Calculated properties

Compound; Symmetry; System; Method; Remark; Result
rhombohedral TaAlMg₂O₆; R3, rhombohedral; -; r²SCAN+rVV10; -; cell volume per atom 10 Å³/atom
tetragonal Au₂MgY₂; P4/mbm, tetragonal; wavelength: 633, thickness: 10; GGA-PBE; -; "smallest principal value of ħω_p 3.86 eV; first plasmon energy 11.87 eV; L* colour parameter 79; hyperbolic bandwidth 0.00 eV"
tetragonal AuCaLiK₂; P4/nmm, tetragonal; -; r²SCAN; -; "1/α at 30.4 nm (TDDFT) 33.7 nm; 1/α at 58.4 nm (TDDFT) 33.9 nm; reflectance at a wavelength of 30.4 nm from time-dependent density functional theory 0.40 %; reflectance at a wavelength of 58.4 nm from time-dependent density functional theory 0.60 %"
Zr7Zn; P-6m2; -; GGA-PBEsol; -; ΔH_f 0.0 eV/atom
tetragonal HfNaCsO₃; I4mm, tetragonal; -; r²SCAN; -; "ε_inf 3.43; lowest optical phonon frequency at Γ 87 cm^-1; maximum zone-center phonon frequency with LO-TO splitting 756 cm^-1; mean infrared-active phonon frequency 187 cm^-1; lattice contribution to the static permittivity 6.8"
rhombohedral rubidium lead bromide (RbPbBr₃); R3̄, rhombohedral; -; r²SCAN+rVV10; -; calculated band gap 3.7 eV
trigonal Hf₂CsSe₃F₃; P3̄, trigonal; -; r²SCAN+rVV10; without LO-TO splitting; highest-frequency Γ mode without LO–TO splitting 581 cm^-1
tetragonal Cd₄CsSb₂I₃; P4̄m2, tetragonal; -; r²SCAN+rVV10; -; "energy separation between the highest and second-highest valence bands at the VBM k-point 0.03 eV; minimum CB to CB+1 separation ΔE_min around the CBM 0.74 eV; closest approach in energy of the top valence band to the next lower band around the VBM 0.00 eV; energy of the lowest opposite-spin conduction state above the conduction band minimum 0.00 eV; energy separation between the VBM and the opposite-spin valence band edge 0.00 eV"
hexagonal CdAu₃; P6₃/mmc, hexagonal; -; r²SCAN; -; "E_hull (compound itself excluded from the hull) -8 meV atom⁻¹; electronic DOS g(E_F) 0.25 per eV per atom"
monoclinic AuCuCl₄; C2/c, monoclinic; -; r²SCAN+D4; -; cell volume per atom 21 Å³/atom
orthorhombic Ga₂SrBa; Amm2, orthorhombic; -; a calculation of the electrons' pair interaction (RPA screening on LDA's bands, with Morel-Anderson retardation); -; Coulomb pseudopotential μ* for a phonon energy of 25 meV 0.19
hexagonal Pt₂RhSr₃; P6₃/mcm, hexagonal; -; r²SCAN+rVV10; -; "maximum plasma energy ħω_p 5.69 eV; plasma frequency anisotropy ω_p,max/ω_p,mid 2.9"
rhombohedral La₂CF; R3̄m, rhombohedral; -; r²SCAN; -; "density 5.74 g/cm³; atomisation energy per atom 5.74 eV/atom; electronic DOS g(E_F) 0.39 per eV per atom"
orthorhombic RhNi₂Nb; Pmmn, orthorhombic; -; r²SCAN; -; magnetic moment 0.0 μB/atom
Hf3Si2; P4/mbm; -; r²SCAN; -; ΔH_f -0.8 eV/atom
tetragonal Pd₂BaP₂; I4/mmm, tetragonal; -; r²SCAN; -; "hyperbolic bandwidth 0.00 eV; C* value in CIELAB colour space 19; L* colour parameter 67; a* 2; CIE b* 19; smallest principal value of ħω_p 2.54 eV"
AlB2-type yttrium diboride; -; -; isotropic Eliashberg theory in r²SCAN; -; T_c obtained from the isotropic Eliashberg equations with the r²SCAN functional 0.9 K
orthorhombic Al₂O₂Se; Cmc2₁, orthorhombic; -; r²SCAN+rVV10; -; "density 3.57 g/cm³; E_hull (compound itself excluded from the hull) 101 meV atom⁻¹; atomisation energy per atom 5.65 eV/atom"
1T-zirconium disulfide; P3̄m1, trigonal; -; r²SCAN; -; "calculated E_P at the smallest direct gap 2.88 eV; calculated absorption onset relative to the band gap 0.63 eV"
Nb2In7C; R-3m; wavelength: 633, thickness: 10; GGA-PBEsol; -; "mean absorption cross section per unit volume of a small sphere in water at wavelengths from 400 to 700 nm 7.0 μm² per μm³; mean absorption cross section per unit volume of a small sphere in water at wavelengths from 700 to 1350 nm 1.7 μm² per μm³; imaginary part of the interband dielectric function averaged over 800–2500 nm 101.6"
orthorhombic NbOBr₂F; Imm2, orthorhombic; gap: HSE06, wavelength: 589, thickness: 500; r²SCAN; -; calculated E_P at the smallest direct gap 0.00 eV
hexagonal ZnBe₄Pd; P6₃mc, hexagonal; -; r²SCAN, from the Fermi surface; -; direction-averaged plasma frequency 1.97 eV
tetragonal Li₂NaAs; I4̄m2, tetragonal; -; HSE; -; calculated direct band gap 2.09 eV
Be2SiS4; I-42m; compare: mixture; GGA-PBEsol; -; PBEsol band gap 2.58 eV